| crystal | case | functional | remark | germanium-73 hyperfine tensor eigenvalue closest to zero [MHz] | principal HFCC A(⁷³Ge), intermediate in magnitude [MHz] | largest-magnitude principal value of the ⁷³Ge hyperfine tensor [MHz] |
|---|---|---|---|---|---|---|
| Ge (germanium) | Au substitutional (AuGe), at the measured lattice, charge 0, spin 1/2, about Cs symmetry, nucleus: Ge with 3 Ge at 2.41 to 2.47 Å and 1 Au at 2.48 Å, 3.89 Å from the atom with the most spin | DFT-HSE06 | sensitive to the k-mesh; rough, as it's sensitive to the k-mesh; the isotropic part lacks core polarization | 4.40 | 5.09 | 7.73 |